Simulation summary

## delafossite CuAlO2 [R-3m], -3% biaxial strain in the (0001) plane, other dimensions held
rSCAN results
calculated direct gap E_g,dir: 2.826 eV

## trigonal AlBN₂ [P3m1, no. 156], uniaxial [11̄00] strain of -2.25%
DFT (PBEsol) results
calculated direct gap E_g,dir: 4.966 eV

## hexagonal LiBC (lithium borocarbide) [P6₃/mmc, no. 194], uniaxial [11̄00] strain of +1%
HSE06@PBE results
calculated direct gap E_g,dir: 1.943 eV

## InP (indium(III) phosphide), uniaxial [111] strain of -1.2%
GW (G₀W₀@PBE) results
calculated direct gap E_g,dir: 1.139 eV
experiment: unstrained InP (cubic (-43m), F-43m): band gap = 1.35 eV